First-principles data

| formula | space group | case | method | distance from Tl to its nearest atom (at the core, charge -1) [Å] | Löwdin charge of Tl (at the core, charge -1) [e] | distance of its best site from the core's centre (charge -1) [Å] | excess Voronoi volume of its best site in the clean core (charge -1) [%] |
|---|---|---|---|---|---|---|---|
| Si | #227 | substitutional Tl on the Si site at a perfect 60° dislocation, Burgers vector 1/2⟨110⟩, line along ⟨110⟩, glide plane (111), core structure: glide set, with a 5/7 ring and its core atoms paired along the line, one defect per 15.4 Å of line | r2SCAN | 2.58 | -0.19 | 3.6 | 13.2 |